r²SCAN gives a neutral B interstitial in B2 AuZn (space group Pm-3m) (32-atom cell, Au-rich) (remark: doubtful: it includes the strain energy of another functional's geometry) a formation energy of 2.48 eV. PBE+D3(BJ) predicts that the S_{Se}[0] defect (site 1 of 2) in Ga2SeS (space group P3m1) (relative to the pure elements, supercell of 32 atoms) has a formation energy of -0.37 eV. GGA-PBEsol gives the Vac_{N}[0] defect (next to 2 Al and 4 Sc) in scandium aluminum nitride (ScAlN2) (space group P4/mmm) (relative to the pure elements, supercell of 32 atoms) a formation energy of 3.69 eV. PET-OMat-S (machine-learned potential) gives the Zr_{Hf}[0] defect in strontium hafnium zirconium oxide (Sr2HfZrO6) (space group P4/mbm) (relative to the pure elements, supercell of 40 atoms) a formation energy of 0.46 eV. GGA-PBEsol predicts that the Vac_{In}[0] defect (site 3 of 6) in In6PAs5 (space group Cm) (relative to the pure elements, supercell of 36 atoms) has a formation energy of 3.23 eV. LDA predicts that a neutral Ag vacancy in AgTcO4 (space group I41/a) (24-atom cell, from the pure elements) has a formation energy of 1.54 eV. LDA predicts that the Vac_{Si}[0] defect (6-fold site) in Ge2SiN4 (space group R3m) (relative to the pure elements, supercell of 28 atoms) (remark: doubtful: it includes the strain energy of another functional's geometry) has a formation energy of 10.48 eV. GGA-PBEsol gives the Hf_{Al}[0] defect (site 1 of 2) in C14 Al2Hf (36-atom simulation cell, Al-rich chemical potentials) (remark: doubtful: it includes the strain energy of another functional's geometry) a formation energy of 3.07 eV. r²SCAN gives the Vac_{Ga}[0] defect in wurtzite-derived β-GaCuO2 (relative to the pure elements, supercell of 32 atoms) (remark: doubtful: it includes the strain energy of another functional's geometry) a formation energy of 2.83 eV. optB86b-vdW gives a neutral Br-on-Ag antisite in NaAgClBr (space group R3m) (28-atom cell, from the pure elements) (remark: doubtful: it includes the strain energy of another functional's geometry) a formation energy of 1.01 eV. MACE-MPA-0 (machine-learned potential) gives the Vac_{B}[0] defect in calcite-type GaBO3 (space group R-3c) (relative to the pure elements, supercell of 40 atoms) a formation energy of 10.30 eV. PET-OMat-S (machine-learned potential) gives a neutral Pt-on-Ni antisite in L10 NiPt (space group P4/mmm) (32-atom cell, Pt-rich) a formation energy of 0.07 eV. LDA gives the Ir_{Hf}[0] defect (10-fold site) in Hf2IrAgSn2 intermetallic (space group R3m) (relative to the pure elements, supercell of 24 atoms) a formation energy of 4.27 eV. PET-OMAD-S (machine-learned potential) predicts that the Vac_{Nb}[0] defect (next to 6 N) in Nb3CN2 (space group P-6m2) (relative to the pure elements, supercell of 24 atoms) has a formation energy of 4.24 eV. MACE-MPA-0 (machine-learned potential) predicts that the H_{i}[0] defect in scandium indium nitride (Sc5InN6) (space group Cmmm) (relative to the pure elements, supercell of 24 atoms) has a formation energy of 0.67 eV. GGA-PBEsol predicts that the Nb_{Ge}[0] defect (site 2 of 2) in ScGe2NbO8 (space group I-4) (relative to the pure elements, supercell of 24 atoms) has a formation energy of -2.19 eV. MACE-MPA-0+D3(BJ) (machine-learned potential) predicts that a neutral Pt-on-Bi antisite in YPtBi (space group F-43m) (24-atom cell, from the pure elements) has a formation energy of 1.74 eV. GGA-PBE gives the H_{i}[0] defect in SnGeO4 (space group Cmmm) (relative to the pure elements, supercell of 24 atoms) a formation energy of 0.54 eV. GGA-PBE predicts that a neutral Al interstitial in GaAlP2 (space group Pmn21) (32-atom cell, from the pure elements) has a formation energy of 3.80 eV. MACE-MPA-0 (machine-learned potential) gives the Lu_{Rh}[0] defect in lanthanum lutetium rhodium boride (LaLuRh6B4) (space group P6/mmm) (relative to the pure elements, supercell of 36 atoms) a formation energy of 1.91 eV. PBE+D3(BJ) gives the I_{Bi}[0] defect in demicheleite-(I) (BiSI) (space group Pnma) (relative to the pure elements, supercell of 24 atoms) a formation energy of 2.55 eV. r2SCAN+rVV10 predicts that the Vac_{Si}[0] defect in rutile-type SiO2 (24-atom simulation cell, Si-rich chemical potentials) (remark: doubtful: it includes the strain energy of another functional's geometry) has a formation energy of 15.14 eV. PET-OMat-S (machine-learned potential) predicts that the Vac_{Pt}[0] defect in platinum palladium silicide (PtPdSi) (space group F-43m) (relative to the pure elements, supercell of 24 atoms) has a formation energy of 1.82 eV. LDA predicts that a neutral C vacancy in calcite CaCO3 (space group R-3c) (30-atom cell, from the pure elements) (remark: doubtful: it includes the strain energy of another functional's geometry) has a formation energy of 7.02 eV. GGA-PBEsol gives the Vac_{C}[0] defect (site 4 of 5) in Sn2Si4C5Ge (space group Cm) (relative to the pure elements, supercell of 36 atoms) a formation energy of 0.79 eV. rSCAN gives a neutral Ca vacancy in cotunnite-type CaH2 (space group Pnma) (24-atom cell, Ca-rich) (remark: doubtful: it includes the strain energy of another functional's geometry) a formation energy of 4.08 eV. rev-vdW-DF2 predicts that the Vac_{W}[0] defect in tungsten molybdenum telluride (WMoTe4) (space group P-6m2) (relative to the pure elements, supercell of 24 atoms) has a formation energy of 2.37 eV. MACE-MPA-0+D3(BJ) (machine-learned potential) predicts that the Vac_{N}[0] defect in wurtzite AlN ((0001) biaxial strain ε = -0.5%, 36-atom cell, N-rich limit) has a formation energy of 5.63 eV. PET-MAD-S 1.6 (machine-learned potential) predicts that the Vac_{N}[0] defect (site 2 of 2) in hafnium tantalum nitride (HfTaN2) (space group Amm2) (relative to the pure elements, supercell of 36 atoms) has a formation energy of 2.70 eV. GGA-PBEsol gives the Vac_{O}[0] defect (next to 2 Si and 1 Sn) in SnSi3O8 (space group C2/m) (relative to the pure elements, supercell of 48 atoms) a formation energy of 4.67 eV. MACE-MPA-0 (machine-learned potential) predicts that a neutral Zr vacancy in a sheet of ZrPI (36-atom cell, from the pure elements) has a formation energy of 4.00 eV. LDA predicts that the Se_{Te}[0] defect in MoSeTe (space group P-6m2) (relative to the pure elements, supercell of 24 atoms) has a formation energy of -0.80 eV.